Computed values

| formula | case | method | remark | reaction energy of the ligand's uptake [eV] |
|---|---|---|---|---|
| (100) surface of β-ZrF$_{4}$ with one ZrF$_{4}$ unit added | reaction Zr(tfac)* + F* + Htfac(g) → Zr(tfac)2* + HF(g) (tfac = trifluoroacetylacetonate) at the added Zr atom (originally bonded to 6 F), 1.54 nm² cell | RPBE//r2SCAN+rVV10 | not checked against measurements | 0.41 |
| bare α-Al2O3(0001) | reaction AlCl3(py)* + pyridine(g) → AlCl3(py)2* (py = pyridine) at a top Al atom (originally bonded to 3 O), 1.37 nm² cell | ωB97M-V//r2SCAN+rVV10 | not checked against measurements; a state may be metastable; crowded by its periodic images | -0.80 |
| MgF$_{2}$(110) surface | reaction Mg* + PEt3(g) → Mg(PEt3)* at a top Mg atom (originally bonded to 5 F), 1.58 nm² cell | rev-vdW-DF2//r2SCAN+rVV10 | not checked against measurements | -1.40 |
| bare monoclinic ZrO2(-111) | reaction Zr* + Hdmae(g) → Zr(dmae)* + H* (on O) (dmae = 2-dimethylaminoethoxide) at a top Zr atom (originally bonded to 6 O), 1.33 nm² cell | RPBE//r2SCAN+rVV10 | not checked against measurements | -0.90 |
| (111)-oriented bixbyite Sc$_{2}$O$_{3}$ with a clean surface | reaction Sc(hfac)2* + Hhfac(g) → Sc(hfac)3* + H* (on O) at a top Sc atom (originally bonded to 5 O), 1.67 nm² cell | r2SCAN+rVV10 | not checked against measurements; a state may be metastable; crowded by its periodic images; the last uptake includes an O atom's return to its site | -2.06 |
| HfF$_{4}$($\bar{1}$11) surface | reaction Hf(CH3)3* + F* + CH4(g) → Hf(CH3)4* + HF(g) at a top Hf atom (originally bonded to 6 F), 1.78 nm² cell | RPBE//r2SCAN+rVV10 | not checked against measurements | 3.14 |
| (110)-oriented rutile TiO$_{2}$ with a bare surface | reaction Ti(acnac)2* + Hacnac(g) → Ti(acnac)3* + H* (on O) (acnac = 4-iminopent-2-en-2-olate) at a top Ti atom (originally bonded to 5 O), 1.15 nm² cell | r2SCAN+rVV10 | not checked against measurements; a state may be metastable; crowded by its periodic images; sensitive to the slab's thickness | -0.73 |
| bare (100) facet of CaO | reaction CaCl2(NH3)* + NH3(g) → CaCl2(NH3)2* at a top Ca atom (originally bonded to 5 O), 1.37 nm² cell | ωB97M-V//r2SCAN+rVV10 | not checked against measurements; a state may be metastable | -0.40 |
| SrF$_{2}$(111) surface | reaction Sr(C2H5)* + F* + C2H6(g) → Sr(C2H5)2* + HF(g) at a top Sr atom (originally bonded to 7 F), 1.29 nm² cell | r2SCAN+rVV10 | not checked against measurements | 3.31 |
| amorphous HfOF2 | reaction Hf(HCOO)2* + F* + HCOOH(g) → Hf(HCOO)3* + HF(g) at a top Hf atom (originally bonded to 6 F), 1.39 nm² cell | RPBE//r2SCAN+rVV10 | not checked against measurements; a state may be metastable; one site of one small amorphous model | 0.49 |
| GaN(0001) with F:Ga(top) = 3:4 | reaction GaBr* + F* + HBr(g) → GaBr2* + HF(g) at a top Ga atom (originally bonded to 3 N and 3 F), 1.40 nm² cell | RPBE//r2SCAN+rVV10 | not checked against measurements; a state may be metastable; the polar slab has an unscreened field | -0.35 |
| fluorinated ($\bar{1}$11)-oriented slab of monoclinic ZrO$_{2}$ with 18.0 × 10¹⁴ fluorine atoms per cm² | reaction Zr(hfac)3* + F* + Hhfac(g) → Zr(hfac)4* + HF(g) at a top Zr atom (originally bonded to 6 F; already out on the surface, 6.4 Å from its lattice site), in a rebuilt form of the surface, 1.33 nm² cell | ωB97M-V//r2SCAN+rVV10 | not checked against measurements; crowded by its periodic images; the last uptake includes an O atom's return to its site; the surface has many rebuilt forms, and lower ones may exist; the surface is metastable, as it has a lower form | 0.39 |